Calculated properties

We ran HSE06 hybrid DFT on Rb5TcO4F2 (space group Amm2) and found that its calculated band-gap energy is 2.36 eV.

We ran r2SCAN meta-GGA on CaPtInGa (space group No. 36) and found that its calculated band-gap energy is 0.00 eV.

When Fr₂VSeS₂ (space group No. 12) is calculated with r²SCAN+rVV10, the calculated band-gap energy is 0.95 eV.

We ran r2SCAN meta-GGA on ScMoB₂ (space group No. 38) and found that its calculated band-gap energy is 0.00 eV.

We ran r2SCAN meta-GGA on Sr₂AlH₇ (space group No. 15) and found that its calculated band-gap energy is 3.59 eV.

When Sr2Mn2O5 (space group Cmmm) is calculated with HSE06 hybrid DFT, the calculated band-gap energy is 2.13 eV.

When Mn₂NbV₃(PO₄)₆ (space group No. 1) is calculated with HSE06 hybrid DFT, the calculated band-gap energy is 2.69 eV.

When Tl2AsHS4 (space group P1) is calculated with HSE06 hybrid DFT, the calculated band-gap energy is 2.47 eV.

We ran HSE06 hybrid DFT on C₂₈H₃₀MnN₄O₈ (space group No. 2) and found that its calculated band-gap energy is 2.77 eV.

We ran HSE06 hybrid DFT on H₃BO₃ (space group No. 145) and found that its calculated band-gap energy is 8.18 eV.

We ran HSE06 hybrid DFT on CoMnFe(PO₄)₃ (space group No. 6) and found that its calculated band-gap energy is 2.31 eV.

When K₃Ti₂Cl₉ (space group No. 36) is calculated with HSE06 hybrid DFT, the calculated band-gap energy is 2.46 eV.

We ran HSE06 hybrid DFT on SrLaReN₄ (space group No. 11) and found that its calculated band-gap energy is 3.30 eV.

When LaAt₄ (space group No. 2) is calculated with r²SCAN+rVV10, the calculated band-gap energy is 1.55 eV.

When CoPt (space group No. 141) is calculated with r2SCAN meta-GGA, the calculated band-gap energy is 0.00 eV. Experiment gives CoPt (phase not stated) a band gap of 0 eV (metallic, no gap).

When SrLaNiTaO₆ (space group No. 8) is calculated with r²SCAN+U, the calculated band-gap energy is 2.98 eV.

When ordered TiGe₀.₂₅Si₀.₇₅ (space group No. 11) is calculated with HSE06 hybrid DFT, the calculated band-gap energy is 0.00 eV.

When Ta₂Pt₉In (space group No. 123) is calculated with r2SCAN meta-GGA, the calculated band-gap energy is 0.00 eV.

We ran HSE06 hybrid DFT on NaCuCoO₄ (space group No. 10) and found that its calculated band-gap energy is 0.21 eV.

We ran r2SCAN meta-GGA on RbLiHfS3 (space group Cmcm) and found that its calculated band-gap energy is 1.94 eV.

We ran HSE06 hybrid DFT on VOF (space group No. 14) and found that its calculated band-gap energy is 2.42 eV.

We ran r2SCAN meta-GGA on TlCuZrSe₂S (space group No. 63) and found that its calculated band-gap energy is 0.67 eV.

We ran r2SCAN meta-GGA on Sr₂NiGe₂ (space group No. 12) and found that its calculated band-gap energy is 0.00 eV.

When SrAg₂ZnAl (space group No. 44) is calculated with r2SCAN meta-GGA, the calculated band-gap energy is 0.00 eV.